{"compound": "the reaction CH3CH2CH* → CH3CH2C* + H* on Mo/Si-terminated tetragonal MoSi2(110)", "method": "rev-vdW-DF2", "remark": "not checked against measurements", "ΔE_rxn (species adsorbed separately) [eV]": -0.35}
{"compound": "amorphous InGaZnO4 with 6.9 OH per nm²", "system": "reaction OH* + aniline → NHPh* + H2O (surface group's replacement), 1.16 nm² cell", "method": "RPBE//r2SCAN+rVV10", "remark": "not checked against measurements; one patch of a glass that a learned potential made; other bonds change too", "E(separated products) − E(separated reactants) [eV]": 1.10, "ΔE for desorption of the volatile product [eV]": 0.21}
{"compound": "reaction Al(acac)I* → Al(acac)* + I* on Al/Cu-terminated θ-CuAl2(101)", "system": "acac: acetylacetonate", "method": "r2SCAN+rVV10//rev-vdW-DF2", "remark": "this method puts whole depositions too far uphill", "ΔE_rxn (species adsorbed separately) [eV]": 0.25}
{"compound": "elementary step HCOOH(ad) → COOH(ad) + H(ad) on acac-modified Mo(321) (ligand density 1.8 nm⁻²)", "system": "1.67 nm² cell, acac: acetylacetonate", "method": "optB88-vdW//rev-vdW-DF2", "remark": "not checked against measurements; the layer has a lower arrangement that the search missed", "ΔE_rxn (species adsorbed separately) [eV]": -0.63}
{"compound": "otherwise hydrogen-covered (11-20) face of 4H-SiC", "system": "reaction F* + H* → HF(g) (recombinative desorption) at two bonded surface atoms (Si-F and C-H), 1.07 nm² cell", "method": "rev-vdW-DF2//r2SCAN+rVV10", "remark": "not checked against measurements", "ΔE_rxn (to separated products) [eV]": 4.25, "reaction energy to the bound products, pre-desorption [eV]": 3.64, "ΔE for desorption of the volatile product [eV]": 0.60}
{"compound": "otherwise H-covered Ge(001)-2×1", "system": "reaction SnCl2(g) → SnCl2* (addition to dangling bonds; the Sn atom bridges the two sites) at the two atoms of one dimer (bare Ge and bare Ge), 2.56 nm² cell", "method": "RPBE//r2SCAN+rVV10", "remark": "not checked against measurements", "energy change on going from the separated reactants to the product [eV]": -0.33}
{"compound": "F-covered monoclinic HfO2(-111), 18.3 F atoms/nm²", "system": "ligand transfer F* + PCl3 → Cl* + PFCl2, which hands Cl to a top Hf atom (originally bonded to 5 F and 3 O), 1.31 nm² cell", "method": "RPBE//r2SCAN+rVV10", "remark": "not checked against measurements; other bonds change too; the product has a lower form; the starting site has a lower form; the surface is metastable, as it has a lower form", "E_rxn, isolated reactants to isolated products [eV]": 1.35, "desorption energy of the gaseous reaction product [eV]": -0.17}
{"compound": "H-terminated Si(110) except at the reaction site", "system": "reaction BH3(g) → BH2* + H* (dissociative adsorption) at two top atoms that face each other across a trough (bare Si and bare Si), 1.25 nm² cell", "method": "rev-vdW-DF2//r2SCAN+rVV10", "remark": "not checked against measurements", "energy change on going from the separated reactants to the product [eV]": -2.23}
{"compound": "carbon-depositing step CH2C* → CH2* + C* on mixed aluminum/ruthenium-terminated RuAl(110)", "method": "RPBE//rev-vdW-DF2", "remark": "not checked against measurements", "ΔE_rxn (species adsorbed separately) [eV]": 0.26}
{"compound": "CH2NH(ads) → CH2(ads) + NH(ads) on HfSi(210) (Si termination, cell axes b < c < a)", "method": "rev-vdW-DF2", "remark": "not checked against measurements", "ΔE_rxn (species adsorbed separately) [eV]": -1.08}
{"compound": "reaction Ir(CH2CH)(C2H4)(acac)* → Ir(CH2CH)(acac)* + C2H4* on Ir(100)", "system": "acac: acetylacetonate", "method": "r2SCAN+rVV10//rev-vdW-DF2", "remark": "this method puts whole depositions too far uphill", "ΔE_rxn (species adsorbed separately) [eV]": -0.19}
{"compound": "surface reaction Al(CH3)3_ads → Al(CH3)2_ads + CH3_ads over Rh(100)", "method": "rev-vdW-DF2", "remark": "this method puts whole depositions too far uphill", "ΔE_rxn (species adsorbed separately) [eV]": -0.20}
{"compound": "elementary step HfHCl2* → HfCl2* + H* at the Hf/N-terminated (100) surface of HfN", "method": "optB88-vdW//rev-vdW-DF2", "remark": "this method puts whole depositions too far uphill", "ΔE_rxn (species adsorbed separately) [eV]": 0.30}
{"compound": "NH3* + O* → NH2* + OH* on Al/Cu-terminated η2-CuAl(001) (b < c < a setting)", "method": "RPBE//rev-vdW-DF2", "remark": "not checked against measurements", "ΔE_rxn (species adsorbed separately) [eV]": -0.25}
{"compound": "MgF2(110)", "system": "ligand transfer F* + SiCl4 → Cl* + SiFCl3, which hands Cl to a top Mg atom (originally bonded to 5 F), 1.58 nm² cell", "method": "ωB97M-V//r2SCAN+rVV10", "remark": "not checked against measurements; the ligand ends on another atom", "reaction energy from the most strongly bound state found to the separated products [eV]": 0.91}
{"compound": "bare rutile GeO2(110)", "system": "etch step *GeCl + HCl(g) → *GeCl-Cl + H (on 1 O) (HCl splitting its H-Cl bond; once the site has reacted with 1 HCl), 1.07 nm² cell", "method": "HSE06-D3(BJ)//r2SCAN+rVV10", "remark": "not checked against measurements; other bonds change too; sensitive to the slab's thickness", "E_rxn (product minus isolated reactants) [eV]": -1.48}
{"compound": "reaction SiH3CH3* → SiH2CH3* + H* on Ni-terminated δ-Ni2Si(100) (axes b < a < c) precovered with 2.9 CH2CHCH2 per nm²", "system": "1.05 nm² cell", "method": "rev-vdW-DF2", "remark": "not checked against measurements; the layer rearranges into a higher form than its reference, and a lower one may exist", "ΔE_rxn (species adsorbed separately) [eV]": -0.11}
{"compound": "the reaction CHCHCCHCHC* → CHCCHCHC* + CH* on Pt(111)", "method": "rev-vdW-DF2", "remark": "not checked against measurements", "ΔE_rxn (species adsorbed separately) [eV]": -0.25}
{"compound": "glassy LaAlO3", "system": "reaction Al-O + H2O → Al-OH + H-O of one molecule with one Al-O bond, at one 1.71 Å bond picked for a low transition state, with the attacked Al bonded to 4 O, and the leaving O to 1 Al and 2 La at angles of 128° and 130° to the bond", "method": "r2SCAN+rVV10", "remark": "this method missed its lab check on reaction energies; a learned potential made the glass; other bonds change too; the search is unsure in glasses with a metal; the attacked bond doesn't fully break; includes a lasting rearrangement of the glass", "ΔE_rxn (vs. free molecule + empty glass, negative = favourable) [eV]": -0.80}
{"compound": "otherwise clean GaAs(110) at ε∥ = −1.5%", "system": "reaction H* + H* → H2(g) (recombinative desorption) at two bonded surface atoms (Ga-H and As-H), 1.31 nm² cell", "method": "r2SCAN+rVV10", "remark": "not checked against measurements", "reaction energy including product desorption [eV]": 0.15, "E_rxn, adsorbed final state, no desorption [eV]": 0.07, "energy cost of desorbing the gaseous product from the surface [eV]": 0.08}
{"compound": "reaction Ru(Me-amd)2(CO)2* + O* → Ru(Me-amd)(CO)2* + CH3NC(CH3)(O)NCH3* on Ru(0001)", "system": "Me-amd: N,N'-dimethylacetamidinate", "method": "rev-vdW-DF2", "remark": "this method puts whole depositions too far uphill; a ligand is bound by another atom than usual", "ΔE_rxn (species adsorbed separately) [eV]": 0.58}
{"compound": "β-Si3N4 (0001) slab with 6.0 surface NH2 and 6.0 surface NH per square nanometer", "system": "etch step (*N)2(*NH)Si(NH2) + HCl(g) + H2O(g) → (*N)2(*NH)SiCl + H2O(g) + NH3(g) (HCl replacing NH2, with H2O as the proton's relay), 1.50 nm² cell", "method": "r2SCAN+rVV10", "remark": "not checked against measurements", "E_rxn, isolated reactants to isolated products [eV]": -0.46, "final-state energy before desorption, relative to the separated reactants [eV]": -1.23, "total desorption energy of both gaseous products [eV]": 0.78}
{"compound": "loss of one I atom from adsorbed SiFI3 to the surface, forming SiFI2* and I*, on Si-terminated Mo5Si3(110)", "method": "rev-vdW-DF2", "remark": "not checked against measurements", "ΔE_rxn (species adsorbed separately) [eV]": -2.09}
{"compound": "TiSi2(131) surface step SiH3CH3(ad) → SiH2CH3(ad) + H(ad) (Strukturbericht C54, Si/Ti-terminated, cell edges a < b < c)", "method": "optB88-vdW//rev-vdW-DF2", "remark": "not checked against measurements", "ΔE_rxn (species adsorbed separately) [eV]": -0.54}
{"compound": "AlBr2* → AlBr* + Br* step on Al-terminated D0₂₃-ZrAl3(110)", "method": "rev-vdW-DF2", "remark": "this method puts whole depositions too far uphill", "ΔE_rxn (species adsorbed separately) [eV]": 0.08}
{"compound": "reaction Sc(Me-amd)Cp2* → Sc(cyclo[CCHCHCHCH])(Me-amd)(Cp)* + H* on Sc/Si-terminated ScSi(010) (axes c < a < b)", "system": "Me-amd: N,N'-dimethylacetamidinate", "method": "optB88-vdW//rev-vdW-DF2", "remark": "this method puts whole depositions too far uphill; an adsorbate's ring lies on the surface, and has nearly left its metal", "ΔE_rxn (species adsorbed separately) [eV]": -0.29}
{"compound": "the reaction Si3H8* → SiH3SiH2* + SiH3* on Si-terminated NiSi2(111) precovered with 5.2 CH2CHCH2 per nm²", "system": "1.15 nm² cell", "method": "RPBE//rev-vdW-DF2", "remark": "not checked against measurements; the surface itself rearranges; the layer rearranges into a higher form than its reference, and a lower one may exist; the layer has a lower arrangement that the search missed; the search may have missed a lower arrangement of the layer", "ΔE_rxn (species adsorbed separately) [eV]": 1.47}
{"compound": "adsorbate-free anatase TiO2(001)", "system": "etch step (*Cl)2(*O)TiCl2 → the surface without it + TiCl4(g) (TiCl4 leaving; once the site has reacted with 4 HCl), 1.28 nm² cell", "method": "ωB97M-V//r2SCAN+rVV10", "remark": "not checked against measurements; it's only for a move to another site; the surface is metastable, as it has a lower form", "energy of reaction to the adsorbed products, desorption energy not included [eV]": 1.10}
{"compound": "adsorbate-free AlN(10-10)", "system": "reaction Zn(C2H5)2(g) → ZnC2H5* + C2H5* (dissociative adsorption; ZnC2H5 goes to the N atom and C2H5 to the Al atom) at two bonded surface atoms (bare Al and bare N), 1.23 nm² cell", "method": "RPBE//r2SCAN+rVV10", "remark": "not checked against measurements", "relative energy of the product (non-interacting reactants taken as zero) [eV]": -1.40}
{"compound": "glassy Y2Si2O7", "system": "reaction Si-O + NH3 → Si-NH2 + H-O of one molecule with one Si-O bond, at one 1.64 Å bond picked as typical, with the attacked Si bonded to 4 O, and the leaving O to 2 Si and 1 Y at angles of 101° and 121° to the bond", "method": "r2SCAN+rVV10", "remark": "this method missed its lab check on reaction energies; a learned potential made the glass; other bonds change too; the search is unsure in glasses with a metal; includes a lasting rearrangement of the glass", "ΔE_rxn (vs. free molecule + empty glass, negative = favourable) [eV]": 1.48}
{"compound": "dissociation of adsorbed OH into adsorbed H and O on Al-terminated Ni2Al3(10-11)", "method": "r2SCAN+rVV10//rev-vdW-DF2", "remark": "not checked against measurements", "ΔE_rxn (species adsorbed separately) [eV]": -0.81}
{"compound": "glassy As2Se3", "system": "reaction Se-Se + HCl → Se-Cl + H-Se of one molecule with one Se-Se bond, at one 2.36 Å bond picked for a low transition state, with the attacked Se bonded to 1 Se and 1 As, and the leaving Se to 1 Se and 1 As at an angle of 99° to the bond", "method": "rev-vdW-DF2 on r2SCAN+rVV10 geometries", "remark": "the same calculation in r2SCAN+rVV10 missed its lab check on reaction energies; a learned potential made the glass", "ΔE_rxn (vs. free molecule + empty glass, negative = favourable) [eV]": 0.44}